formula & symmetry & theory & density of states within about 0.2 eV of the Fermi level [states/eV per atom] \\
\hline
Ta$_2$Nb$_2$AsSb$_3$ & Pmm2 & AM05 & 0.239 \\